Calculated properties

* Pt(MeCp)Me3 adsorbed on bare TiN(111), ending in Ti, coverage 1.08 per nm², reacted: split into PtC8H11 (on Ti), 2 × H (on Ti) and CH3 (on Ti), 4 Pt-C and 2 C-H bonds opened: rev-vdW-DF2 (remark: the same calculation in r2SCAN+rVV10 missed its lab check; other products may be lower) reaction energy for chemisorption from the gas, with reaction at the surface (negative = exothermic) -10.09 eV
* clean GaAs(110) surface after uptake of 4.4 O atoms/nm², reaction O(g) → O(surface), surface unit cell of 1.35 nm²: rev-vdW-DF2//r²SCAN+rVV10 (remark: r2SCAN+rVV10 missed its lab check on metals; a rebuilt layer, which a real surface needn't reach) cumulative average reaction energy up to this coverage, starting from zero -5.58 eV
* bare Pt(111) slab, surface Pt atom (bonded to 9 Pt, and to C of the adsorbate; 0.2 Å above the adsorbate-free surface's top heavy atom; one of 2 alike) beside reacted AlEt3 (split into C2H5Al (on Pt) and 2 × C2H5 (on Pt)), coverage = 0.94/nm2: r²SCAN+rVV10 (remark: other products may be lower) minimum Pt–Pt bond length 2.77 angstrom, longest Pt-Pt bond distance 2.96 angstrom, Pt–C bond length to the adsorbate 2.07 angstrom
* gaseous GaF3(OMe2), name: (dimethyl ether)trifluorogallium: binary-encounter-Bethe (BEB) theory on G0W0 levels//ωB97X-D3(BJ) (remark: not checked against measurements) electron energy at the ionization cross section maximum 102 eV
* AlN [P6_3mc, no. 186], wurtzite-type, compressed along [2-1-10] with transverse and shear stresses relaxed to zero: RPBE (remark: past the first instability in r2SCAN) σ_true (compression positive) at compressive strain ε = 14% 64.8 GPa
* monolayer CuInP2Se6 in the CuInP2S6 structure, under +2% biaxial strain, relaxed from a polar initial structure, polarization up: PBEsol (remark: not checked against measurements) valence band maximum with respect to the top-surface vacuum level -5.526 eV, conduction band minimum relative to the top vacuum level -4.615 eV
* amorphous In-Zn oxide (In:Zn = 1:3), O atom (bonded to 1 In and 3 Zn; 2.82 Å from the defect) at an O vacancy (charge 0; the missing O was bonded to 2 In and 2 Zn; nearest metals In at 1.5 Å, In at 2.0 Å, Zn at 2.5 Å, Zn at 2.9 Å and Zn at 3.0 Å): r2SCAN (remark: such values missed their lab check; a learned potential made the glass; includes a lasting rearrangement of the glass; the sign means little, as η is near 1) C_Q(¹⁷O) -2.87 MHz, asymmetry η_Q of the quadrupole coupling tensor 0.99
* additional O atom in a-TiB2, averaged over cells, excluding ZPE: PBEsol on rescaled r²SCAN geometries (remark: not checked against measurements; the glass itself settled at a site, which makes this unsure; the glass itself settled at a saddle, which makes this unsure; a most stable site has a host atom moved to another place, and a lower one may have been missed; an unconverged hop may be higher; a lower path may have been missed; for H in metallic glasses such barriers are mostly above the measured ones; a learned potential made the glass) activation energy for diffusion Q_d 3.40 eV
* In-Ga-Zn oxide (amorphous, 2:3:1 metal atomic ratio), O atom (bonded to 1 In, 1 Ga and 2 Zn; 2.98 Å from the defect) at an O vacancy holding two H (charge 0; as two H on metals; the missing O was bonded to 1 In, 2 Ga and 1 Zn; nearest metals Ga at 2.0 Å, Ga at 2.2 Å, In at 2.3 Å, Zn at 2.8 Å and Ga at 3.4 Å): HSE06 on r²SCAN geometries (remark: such values missed their lab check; a learned potential made the glass) C_Q(¹⁷O) -1.24 MHz
* TeZn, Sb(Zn) defect, most stable geometry for each charge state: HSE06 (remark: not checked against measurements) relaxation volume in charge state 0 23.6 Å^3, formation energy sensitivity to equibiaxial tensile strain in the (001) plane for the defect with charge 0, ∂E_form/∂ε -65 meV/%, dE_f/dε for uniaxial stress ∥ [110] (ε > 0 in tension, q = 0, min. over orientations) -42 meV/%, rate of change of the formation energy with uniaxial-stress tensile strain along [110], q = 0, highest value over orientations -22 meV/%
* gaseous InH2(iPr), name: dihydrido(isopropyl)indium: binary-encounter-Bethe (BEB) theory on G0W0 levels//ωB97X-D3(BJ) (remark: not checked against measurements) total EI cross section (10 eV) 0.170 Å², total EI cross section (12 eV) 0.789 Å², total EI cross section (15 eV) 2.43 Å², total EI cross section (20 eV) 5.73 Å², total EI cross section (30 eV) 10.3 Å², total EI cross section (50 eV) 13.9 Å²
* adsorbate-free Ni(111) surface, ordered monolayer of the alkyne C12H5F17 (R-C≡CH → RCC* + ½ H2, R = 1H,1H,2H,2H-perfluorodecyl): r²SCAN+rVV10 on rev-vdW-DF2 geometries (remark: this kind of calculation missed its lab check) SAM packing density with the lowest energy per adsorbate (2.4 vs 2.75 vs 3.21) 3.21 molecules/nm²
* gaseous PH(NHMe)2, name: bis(methylamino)phosphine: binary-encounter-Bethe (BEB) theory on G0W0 levels//ωB97X-D3(BJ) (remark: not checked against measurements) total EI cross section (10 eV) 0.311 Å², total EI cross section (12 eV) 1.22 Å², total EI cross section (15 eV) 2.73 Å², total EI cross section (20 eV) 6.11 Å², total EI cross section (30 eV) 11.0 Å², total EI cross section (50 eV) 14.9 Å²
* [Fe(C3H2O4)2(H2O)2]²⁻(aq), octahedral, quintet, ligand bound by 4 carboxyl O; ligand, in any protonation state: malonate: ωB97M-V/SMD//B3LYP-D4 with no outer waters energy of the highest occupied molecular orbital -7.791 eV, ε_LUMO (orbital may be diffuse) 0.749 eV, continuum solvation free energy ΔG_solv -835.0 kJ/mol, dipole moment (origin at the center of mass) 13.00 D
* one adsorbed Hf atom on the bare (100) surface of MgO: transition-state theory on rev-vdW-DF2 with r²SCAN+rVV10's prefactor (remark: the same calculation in r2SCAN+rVV10 missed its lab check on barriers; the program warned about an electronic state; assumes that the spin changes freely along the path) hopping rate per path in the easiest direction at 25 °C 0.061 s⁻¹, hopping rate per path in the easiest direction at 100 °C 30 s⁻¹, hopping rate per path in the easiest direction at 250 °C 36000 s⁻¹, hopping rate per path in the easiest direction at 400 °C 1.8e+06 s⁻¹
* MgSe4Zn3 [P-43m, no. 215], P(Mg) defect, ordered alloy: HSE06 (remark: a charge may not be stable; the host's gap may be too narrow) (3+/2+) thermodynamic transition level above the valence band edge 0.57 eV, (3+/2+) thermodynamic transition level below the conduction band edge 2.07 eV, (2+/+) thermodynamic transition level above the valence band edge 0.68 eV, (2+/+) thermodynamic transition level below the conduction band edge 1.96 eV
* Ga-doped rocksalt Zn0.67Mg0.33O with Ga on 8.33% of cation sites and charge-compensating cation vacancies on 4.17%, fully relaxed, single Zn26Mg16Ga4O48 SQS: PBEsol (remark: not checked against measurements) cell length a 4.238 angstrom
* Si(100)-(2×1), with one H on each dimer atom, reaction Si-H* + Ge2H6 → Si-GeH3* + GeH4 (ligand exchange on a hydrogen-ended surface; GeH3 = germyl), 1.18 nm² cell: RPBE//r²SCAN+rVV10 (remark: not checked against measurements) adsorption energy prior to reaction (negative values indicate binding) 0.38 eV, reaction energy from separated reactants to separated products 1.32 eV, E(separated products) − E(separated reactants) at the best site found 0.03 eV, energy change on going from infinitely separated reactants to surface-bound products, before any desorb 1.46 eV, desorption energy of the gas-phase product -0.14 eV
* In-Ga-Zn oxide (amorphous, 2:2:1 metal atomic ratio), In atom (with a share of the trapped electrons; neighbours O at 2.07, 2.26, 2.37 and 2.56 Å; nearest metal In at 2.82 Å; 3.34 Å from the defect) at interstitial H (charge -1; as a hydroxyl; nearest metals In at 2.6 Å, Ga at 2.7 Å, In at 2.8 Å, Ga at 2.8 Å and In at 2.8 Å): HSE06 ΔSCF on r²SCAN geometries (remark: not checked against measurements; a learned potential made the glass; metals trap two of the electrons, and in HSE06 such forms are almost never as stable as charge +1; includes a lasting rearrangement of the glass; without the cell's charged background, about 0.2 eV higher per unit of positive charge) In 3d core-level binding energy shift relative to the In average in the defect-free film -0.52 eV
* gaseous CrO2Cl2, name: dichlorodioxochromium: binary-encounter-Bethe (BEB) theory on G0W0 levels//ωB97X-D3(BJ) (remark: not checked against measurements) electron-impact ionization rate constant (Maxwellian EEDF, T_e = 2 eV) 1.3e-16 m³/s, electron-impact ionization rate constant (Maxwellian EEDF, T_e = 3 eV) 1.5e-15 m³/s, electron-impact ionization rate constant (Maxwellian EEDF, T_e = 5 eV) 1.2e-14 m³/s, electron-impact ionization rate constant (Maxwellian EEDF, T_e = 10 eV) 7.5e-14 m³/s
* zincblende ZnS(110) surface with one H2S adsorbed per surface Zn atom and 1/3 of the molecules dissociated to SH + H, band of the S-H stretch of weakly hydrogen-bonded SH2 bonded to Zn (the 3rd highest in wavenumber of 4 such; one mode per cell), 1.2 nm² supercell: PBEsol (remark: not checked against measurements; rough, from few k-points) total in-plane IR intensity per cell (both components added) 2400 km/mol
* In-Ga-Zn oxide (amorphous, 2:1:3 metal atomic ratio), Zn atom (bonded to 3 O; 3.68 Å from the defect) at an O vacancy holding one H (charge -1; as H on metal; the missing O was bonded to 3 In and 1 Zn; nearest metals In at 2.0 Å, In at 2.1 Å, Zn at 2.4 Å, Zn at 3.2 Å and Zn at 3.2 Å): HSE06 on r²SCAN geometries (remark: such values missed their lab check; a learned potential made the glass; it may ionize in a larger cell; metals trap two of the electrons, and in HSE06 such forms are almost never as stable as charge +1; includes a lasting rearrangement of the glass) zinc-67 quadrupolar coupling C_Q -18.4 MHz
* reaction Rh(Me-amd)(CO)2* → Rh(Me-amd)(CO)* + CO* on Rh(111) precovered with 5.1 C2H5 per nm², 1.57 nm² cell, Me-amd: N,N'-dimethylacetamidinate: rev-vdW-DF2 d_TS(Rh-O), breaking bond 2.51 angstrom, magnitude of the TS imaginary frequency with the slab atoms held fixed 119 cm-1, net adsorbate charge at the transition state from Bader analysis -0.42 e, zero-point vibrational energy correction to the forward reaction barrier -0.04 eV
* the gas-phase reaction Zn(C2H5)2 → ZnH(C2H5) + C2H4: ωB97M-V//PBE0-D3(BJ) (remark: this method missed its lab check) enthalpy of reaction at 298 K 99.5 kJ/mol
* hydroxylated monoclinic HfO2(-111), with 2.3 terminal OH and 2.3 bridging OH per nm², Cl atom (bonded to Al, and to Hf of the surface) of intact adsorbed AlMeCl2, coverage 0.76 per nm²: r²SCAN ΔSCF on r²SCAN+rVV10 geometries (remark: not checked against measurements; a bond of the surface opens) core-level Cl 2p3/2 binding-energy shift (relative to Cl bonded to Al in gaseous AlMeCl2) -2.16 eV, initial-state part of the Cl 2p3/2 shift (relative to Cl bonded to Al in gaseous AlMeCl2) -0.59 eV, final-state (screening) part of the Cl 2p3/2 shift (relative to Cl bonded to Al in gaseous AlMeCl2) -1.57 eV
* m-O2Zr, vanadium substituting for Zr, charge -1, spin 1, about C1 symmetry, nucleus: O with 1 V at 2.02 Å and 2 Zr at 2.03 to 2.13 Å, 2.02 Å from the atom with the most spin: DD-PBE0 on HSE06 geometries ¹⁷O hyperfine coupling (A_xx + A_yy + A_zz)/3 1.06 MHz, ¹⁷O anisotropic hfi parameter (A∥ − a)/2 -1.16 MHz, ¹⁷O quadrupolar coupling constant C_Q -1.27 MHz, spin-up minus spin-down electron count in the atom's Voronoi cell 0.013 electrons
* polar orthorhombic (Pca21) HfO2 with Y on 6.25% of the cation sites and compensating vacancies on 1.56% of the O sites, clamped to the polar phase's (111) plane at +2% biaxial strain, in its own lowest orientation, one quasi-random Hf30Y2O63 cell: HSE06 on r²SCAN+rVV10 geometries (remark: not checked against measurements) HOMO offset relative to the polar Pca2_1 film, with levels aligned at the anions 0.00 eV, E_CBM − E_CBM(polar Pca21 film), aligned at the anions 0.00 eV
* In-Ga-Zn oxide (amorphous, 3:1:1 metal atomic ratio), O atom (bonded to 2 In and 1 Ga; 3.82 Å from the defect) at interstitial H (charge -1; as H on metal; nearest metals Zn at 1.6 Å, In at 1.9 Å, In at 3.0 Å, In at 3.4 Å and In at 3.5 Å): r2SCAN (remark: such values missed their lab check; a learned potential made the glass; usually not the lowest form at this charge) C_Q(¹⁷O) 4.75 MHz, asymmetry η_Q of the quadrupole coupling tensor 0.14
* In-Ga-Zn oxide (amorphous, 2:1:1 metal atomic ratio), O atom (bonded to 3 In and 1 Ga; 2.92 Å from the defect) at interstitial H (charge -1; as H on metal; nearest metals In at 1.8 Å, Ga at 1.9 Å, Ga at 2.7 Å, Ga at 3.2 Å and In at 3.2 Å): r2SCAN (remark: such values missed their lab check; a learned potential made the glass; the structure isn't a minimum in HSE06; usually not the lowest form at this charge; includes a lasting rearrangement of the glass; the sign means little, as η is near 1) C_Q(¹⁷O) -1.26 MHz, asymmetry η_Q of the quadrupole coupling tensor 0.95
* 4H-CSi, Al(C) defect, k configuration on the C sublattice, M(q = +4) = 1 μ_B, M(q = +3) = 2 μ_B: r2SCAN (remark: it has rearranged away from the named sites; the spin is unsure; a lower electronic state was found; one vibration describes it poorly; one charge would lose its carrier to a band; from an extrapolated curve; such values missed their lab check) Huang–Rhys factor in charge state +4, starting from the geometry of charge state +3 19
* anatase TiO2 [I41/amd], Co on Ti's site, net spin 4 μB at charge -1 and 3 μB at charge -2: HISS (remark: such values missed their lab check) 0 K emission peak width (FWHM) for capture of a CBM electron by the -1 charge state 0.59 eV
* aqueous cleavage of the Si-O bond of Si(OH)3-OC2H5 (a cluster model of deposited SiO2) by water (helped by H3PO4), with 3 extra explicit water molecules and 1 M etchant, via an associative route: ωB97M-V/SMD//B3LYP-D4 (remark: this method missed its lab check; in ωB97M-V/SMD it lies below a neighboring minimum, so is no barrier from that side) free energy of TS1 (Si–O formation with H transfer) relative to the isolated reactants at 25 °C 59.4 kJ/mol, ΔG(TS3, Si–O cleavage) vs. separated reactants at 25 °C 63.0 kJ/mol